Computed values

PBEsol predicts that LiNaBi2Te4 (No. 10) has a volume of 30.4 A^3/atom.
SevenNet-l3i5 (machine-learned potential) predicts that KTmSe2 (No. 166) has a single-crystal elastic constant C44 of 19.82 GPa, a VRH Poisson's ratio of 0.258, a longitudinal sound speed in the polycrystalline material of 3.551 km/s, a shear sound speed (polycrystalline) of 2.029 km/s and a Debye temperature from elastic wave velocities of 218.9 K.
TM predicts that BaSrCoVO6 (No. 216) has a volume of 11.4 A^3/atom.
PBEsol gives Cu2HgSiO4 (No. 31) ([010] axis strained uniaxially by -0.75%) a volume of 11.9 A^3/atom.
PET-OMat-S (machine-learned potential) predicts that Ti5Co4Al (No. 123) (ε_biax = -3% in the (110) plane) has a volume of 13.4 A^3/atom.
r²SCAN predicts that CaMoF6 (Fm-3m) has a volume of 18.7 A^3/atom.
HSE06 gives Mg2PbSnTe4 (No. 10) a Te-site bond length averaged over the 6 nearest neighbours of 3.104 Å.
HSE06 predicts that HfVO4 (No. 12) (ε_biax = +0.8% in the (001) plane) has a distance from V to its farthest first-shell neighbor of 1.662 Å and a (001) out-of-plane strain of -0.469 %.